Computed values

[r2SCAN+rVV10 with HSE06 band edges] I-4 Cu2ZnSnSe4(001) on P4mm PbTiO3(100), fit 2: valence offset (film less substrate) = 1.59 eV, conduction offset (film less substrate) = -0.509 eV
[r2SCAN+rVV10 with HSE06 band edges] Fm-3m BaSe(100) on C2/c NdNbO4(110) (remark: 4f levels left out): valence offset (film less substrate) = 1.90 eV, conduction offset (film less substrate) = -0.621 eV
[r2SCAN+rVV10 with HSE06 band edges] orthorhombic Si₂N₂O(010)/hexagonal WSe₂(0001): valence offset (film less substrate) = -2.47 eV, conduction offset (film less substrate) = 2.76 eV
[r2SCAN+rVV10 with HSE06 band edges] orthorhombic SrGa₂Te₄(010)/trigonal La₂O₂Se(0001): valence offset (film less substrate) = 0.412 eV, conduction offset (film less substrate) = -2.00 eV
[r2SCAN+rVV10 with HSE06 band edges] cubic Th₃P₄(110)/cubic BP(110): valence offset (film less substrate) = 0.112 eV, conduction offset (film less substrate) = -1.29 eV
[r2SCAN+rVV10 with HSE06 band edges] cubic GaAs(110)/orthorhombic CaZrO₃(010), fit 4: valence offset (film less substrate) = 3.55 eV, conduction offset (film less substrate) = -0.782 eV
[r2SCAN+rVV10 with HSE06 band edges] orthorhombic PtO₂(010)/monoclinic Y₂MoO₆(010): valence offset (film less substrate) = 1.32 eV, conduction offset (film less substrate) = 0.105 eV
[r2SCAN+rVV10 with HSE06 band edges] orthorhombic Ag₃PS₄(010)/tetragonal TeO₂(110): valence offset (film less substrate) = 0.672 eV, conduction offset (film less substrate) = -1.16 eV